DFT results

[PET-OMat-S (machine-learned potential)] Sc4NiPt2Cu intermetallic (space group R-3m): elastic stiffness constant C44 = 35.04 GPa, Poisson's ratio (Voigt–Reuss–Hill average) = 0.344, longitudinal sound velocity vl (polycrystalline) = 4.513 km s⁻¹, transverse sound velocity vt of the polycrystalline aggregate = 2.201 km s⁻¹, Debye temperature (elastic) = 284.7 K
[PET-OMat-S (machine-learned potential)] sodium lanthanum thallium iodide (NaLaTl2I6) (space group R3): elastic stiffness constant C44 = 5.05 GPa, Poisson's ratio (Voigt–Reuss–Hill average) = 0.339, longitudinal sound velocity vl (polycrystalline) = 1.887 km s⁻¹, transverse sound velocity vt of the polycrystalline aggregate = 0.930 km s⁻¹, Debye temperature (elastic) = 86.03 K